First-principles data

Q: What does r²SCAN+SOC give for PON [Cc]?
A: The VB spin splitting is 0.00 meV and the spin splitting of the conduction band is 0.00 meV.

Q: What does HSE06 give for C$_{10}$H$_{15}$NO$_{2}$ [P$\bar{1}$]?
A: The computed band gap E$_{g}$ is 3.55 eV.